DFT results

elemental tantalum in No. 229, W substituting for Ta at a ⟨100⟩ edge dislocation, b = ⟨100⟩, line direction ⟨011⟩, slip plane (011), defect spacing of 9.3 Å along the line
functional: PBEsol
distance from W to its nearest atom (in the bulk): 2.80 Å
Löwdin charge of W (in the bulk): 0.12 e